First-principles data

a shorted capacitor of polar (Pca21) Hf0.5Zr0.5O2 (111) between Rh(111) electrodes, 10 cation planes thick, ordered alloy, fcc Rh strained to fit the film, abrupt single-domain model, polarization counted from cubic fluorite, at the interface that the polarization points away from; r2SCAN+rVV10 (remark: not checked against measurements); areal density of contacts from the film's O to the electrode's Rh 8.8 per nm²; shortest length of contacts from the film's O to the electrode's Rh 1.98 Å; mean length of contacts from the film's O to the electrode's Rh 2.12 Å; areal density of contacts from the film's Zr to the electrode's Rh 17.7 per nm²; shortest length of contacts from the film's Zr to the electrode's Rh 2.93 Å; mean length of contacts from the film's Zr to the electrode's Rh 3.46 Å
a shorted capacitor of tetragonal (P4mm) PbZr0.5Ti0.5O3 (001) between Rh-ended RhAl(001) electrodes, 16 cation planes thick, ending in (Zr,Ti)O2 below and PbO above, ordered alloy, CsCl-type RhAl strained to fit the film, abrupt single-domain model, polarized away from the top interface, at the interface that the polarization points toward; r2SCAN+rVV10 (remark: not checked against measurements; the electrode is strained by up to 5.2%); areal density of contacts from the film's O to the electrode's Rh 12.6 per nm²; shortest length of contacts from the film's O to the electrode's Rh 2.20 Å; mean length of contacts from the film's O to the electrode's Rh 2.20 Å; areal density of contacts from the film's Ti to the electrode's Rh 12.6 per nm²; shortest length of contacts from the film's Ti to the electrode's Rh 2.72 Å; mean length of contacts from the film's Ti to the electrode's Rh 2.74 Å